First-principles data

Q: What does DFT-r2SCAN give for trigonal AuBGe2O6 (P31m, trigonal)?
A: The density is 6.15 g/cm³, the energy above competing phases is 363 meV/atom and the cohesive energy is 4.82 eV/atom.

Q: What does DFT-r2SCAN give for orthorhombic Fe2Ge2Mn (Pmma, orthorhombic)?
A: The density is 7.36 g/cm³, the energy above competing phases is 65 meV/atom, the cohesive energy is 4.11 eV/atom and the states at Fermi level is 0.45 per eV per atom.

Q: What does DFT-r2SCAN give for tetragonal FeIr2Mn5 (P4/mmm, tetragonal)?
A: The density is 10.93 g/cm³, the energy above competing phases is 21 meV/atom, the cohesive energy is 4.70 eV/atom and the states at Fermi level is 0.37 per eV per atom.

Experiment gives Cr3S4 (C2/m) a density of 4.12 g/cm³ (brezinaite).
Task: estimate the DFT-r2SCAN result for brezinaite (Cr3S4) (C2/m).
Answer: density 4.02 g/cm³, energy above competing phases -10 meV/atom and states at Fermi level 0.19 per eV per atom